Simulation summary

| Crystal | Case | Functional | Remark | k<sub>ion</sub> (Maxwellian electrons, k<sub>BT</sub> = 2 eV) [m³/s] | k<sub>ion</sub> (Maxwellian electrons, k<sub>BT</sub> = 3 eV) [m³/s] | k<sub>ion</sub> (Maxwellian electrons, k<sub>BT</sub> = 5 eV) [m³/s] | k<sub>ion</sub> (Maxwellian electrons, k<sub>BT</sub> = 10 eV) [m³/s] |
|---|---|---|---|---|---|---|---|
| gaseous ZnEt(nBu) | name: butyl(ethyl)zinc | binary-encounter-Bethe (BEB) theory on G0W0 levels//ωB97X-D3(BJ) | not checked against measurements | 5.4e-16 | 4.3e-15 | 2.8e-14 | 1.5e-13 |
| gaseous NiCl | name: nickel monochloride | binary-encounter-Bethe (BEB) theory on G0W0 levels//ωB97X-D3(BJ) | not checked against measurements; an electronic state is unsure | 2.9e-16 | 2e-15 | 1.1e-14 | 5.3e-14 |